DFT results

## LaPtGe in I41md
DFT (r2SCAN) results
net spin moment: 0.0 μB/atom

## Tb2Ti2O7 in Fd-3m
r2SCAN+rVV10 results
remark: 4f moments left out
net spin moment: 0.0 μB/atom

## Ir3Ge7-type Mo₃Sb₇
DFT (r2SCAN) results
net spin moment: 0.0 μB/atom

## La₂KTe₃ in P3̄m1, no. 164
r2SCAN+rVV10 results
net spin moment: 0.0 μB/atom

## RuNbO4 in Cmmm
DFT (r2SCAN) results
remark: the magnetic order is undecided
net spin moment: 0.2 μB/atom

## Y2ZnS4 in Fd-3m
r2SCANh results
net spin moment: 0.0 μB/atom

## NaZn(SO4)F in C2/c
r2SCAN+U results
net spin moment: 0.0 μB/atom

## ZnCN₂ in I4̄m2, no. 119
r2SCAN+rVV10 results
net spin moment: 0.0 μB/atom